DFT results

crystal & symmetry & case & method & remark & result \\
\hline
BaPdAg2 & R-3m & - & HSEsol & - & density of states within about 0.2 eV of the Fermi level 0.376 states/eV per atom; mean Fermi velocity 7.132 10⁵ m/s \\
(1 1 0)-oriented fcc ruthenium monohydride surface & - & film 5.6 angstroms in thickness & HISS & - & density of states within about 0.2 eV of the Fermi level 0.383 states/eV per atom \\
monoclinic Ta2WS5Se & Cm, #8 & - & OFR2 & - & density of states within about 0.2 eV of the Fermi level 0.567 states/eV per atom \\
orthorhombic CoPt5 & Cmmm, #65 & - & HSE & - & density of states within about 0.2 eV of the Fermi level 0.491 states/eV per atom; spin polarisation near the Fermi level 1.53 %; largest spin moment on one atom 2.529 μB \\
NiCuSb2 & P-3m1 & (10-10) surface, 14.0 Å film & r²SCAN & - & density of states within about 0.2 eV of the Fermi level 0.385 states/eV per atom \\
IrCo2Al & - & (110)-oriented film, ~7 Å thick, outermost Al replaced by Ag & r²SCAN & - & density of states within about 0.2 eV of the Fermi level 0.659 states/eV per atom; spin polarisation near the Fermi level -37.31 %; largest spin moment on one atom 2.048 μB \\
(1 1 0)-oriented orthorhombic YNiCu surface & Pmma, #51 & film 9.4 angstroms in thickness & GGA-PBEsol & doubtful & density of states within about 0.2 eV of the Fermi level 0.618 states/eV per atom \\
Mg2Zr2Zn & - & (001)-oriented film, roughly 10 angstroms thick, using the ordered phase's crystallographic axes, outermost magnesium atoms replaced by mercury & GGA-PBEsol & - & density of states within about 0.2 eV of the Fermi level 0.680 states/eV per atom \\
Zr2TaS6 & C2/m & sheet, 1 layer & vdW-DF-C09 & - & density of states within about 0.2 eV of the Fermi level 0.355 states/eV per atom \\
hexagonal zirconium(IV) telluride & P63mc, #186 & - & SOGGA & - & density of states within about 0.2 eV of the Fermi level 0.348 states/eV per atom \\
(0 1 0)-oriented monoclinic MgTi5N6 surface & C2/m, #12 & film 8.9 angstroms in thickness & HSE12s & - & density of states within about 0.2 eV of the Fermi level 0.283 states/eV per atom \\
η-Mn3N2 & I4/mmm & (101) surface, 8.2 Å film & GGA-PBEsol & not the ground state; doubtful: the cells may be in different spin or electronic states, so their differences needn't come from the stated change & density of states within about 0.2 eV of the Fermi level 0.913 states/eV per atom; spin polarisation near the Fermi level 15.71 %; largest spin moment on one atom 1.920 μB \\
(0 0 1)-oriented orthorhombic TaPt surface & Pmma, #51 & film 14.9 angstroms in thickness & HSE & - & density of states within about 0.2 eV of the Fermi level 0.615 states/eV per atom \\
(0 1 0)-oriented orthorhombic Zr2ZnSi surface & Amm2, #38 & film 7.6 angstroms in thickness & GGA-PBEsol & - & density of states within about 0.2 eV of the Fermi level 0.846 states/eV per atom \\
(11-20)-oriented hcp elemental tin surface & - & film 11.8 angstroms in thickness & vdW-DF2 & doubtful & density of states within about 0.2 eV of the Fermi level 0.627 states/eV per atom \\
ZrIrCu & Cmcm & - & vdW-DF3-opt1 & - & density of states within about 0.2 eV of the Fermi level 0.590 states/eV per atom \\
TaCu2Zn3 & P4/mmm & (110) surface, 6.0 Å film & r²SCAN & - & density of states within about 0.2 eV of the Fermi level 0.573 states/eV per atom \\
(11-20)-oriented rhombohedral CaMgAu2 surface & R-3m, #166 & film 9.3 angstroms in thickness & PBEsol+D3(BJ) & - & density of states within about 0.2 eV of the Fermi level 0.432 states/eV per atom \\
(10-10)-oriented rhombohedral Bi2AsTe surface & R-3m, #166 & film 5.2 angstroms in thickness & r2SCAN+SOC & doubtful & density of states within about 0.2 eV of the Fermi level 0.282 states/eV per atom \\
RhGa4 & P-421c & (001) surface, 13.0 Å film & GGA-PBEsol & - & density of states within about 0.2 eV of the Fermi level 0.303 states/eV per atom \\
SrGe2P2 & R-3m & - & LDA & - & density of states within about 0.2 eV of the Fermi level 0.068 states/eV per atom \\
yttrium disilicide & - & (110)-oriented film, ~8 Å thick, outermost Y replaced by Lu & HISS+SOC & - & density of states within about 0.2 eV of the Fermi level 0.356 states/eV per atom \\
(0 1 0)-oriented monoclinic Sr2Pd2Ga surface & C2/c, #15 & film 11.9 angstroms in thickness & GGA-PBEsol & - & density of states within about 0.2 eV of the Fermi level 0.531 states/eV per atom \\
Zr8NO2 & - & (10-10)-oriented film, ~12 Å thick, indexed on the ordered crystal's axes & GGA-PBEsol & - & density of states within about 0.2 eV of the Fermi level 0.953 states/eV per atom \\